Calculated properties

- clean RuAl(110), ordered monolayer of the sulfonic acid C4H10O3S (R-SO3H → RSO3* + ½ H2, R = butyl): r2SCAN+rVV10 on rev-vdW-DF2 geometries (remark: this kind of calculation missed its lab check; r2SCAN+rVV10's magnetism here may be an artefact) coverage Γ with the lowest energy per adsorbed molecule (3.19 or 3.99) 3.19 molecules/nm²